an O vacancy with added 2 F near the interface of amorphous HfO2 on amorphous SiO2, 2.7 Å into the amorphous HfO2 from interface 1 by HSE06 (remark: one site in one model; shallow levels aren't counted; includes a wider rearrangement of the stack) -> stable charge with the Fermi level at the VBM of amorphous HfO2 2 e, stable charge with the Fermi level at the CBM of amorphous HfO2 0.00 e
V_O near the a-HfO2/a-Al2O3 interface, distance to interface 1 = 0.9 Å, in a-Al2O3, nearest neighbors 2 × Al, 1 × Hf by TASK (remark: one site in one model; shallow levels aren't counted; a lower structure may be missing) -> stable charge with the Fermi level at the VBM of amorphous HfO2 2 e, stable charge with the Fermi level at the CBM of amorphous HfO2 0.00 e